Task: estimate the DFT (PBE) result for GaTlTeSe in No. 127 (remark: doubtful: it includes the strain energy of another functional's geometry).
Answer: energy relative to the ordered Ima2 structure -4.674 meV per atom